| Formula | Space group | Theory | Result |
|---|---|---|---|
| AlN: AlN with 1 C, 2 Sc and 1 H added, and 2 Al and 1 N removed, in charge state +1, structure 7bda07 | - | DFT (r2SCAN) | energy from the start -0.53 eV |
| Gd3Ni2 | R-3 | DFT (r2SCAN) | density 8.56 g/cm³; energy above competing phases 17 meV/atom; cohesive energy 4.51 eV/atom; states at Fermi level 0.73 per eV per atom |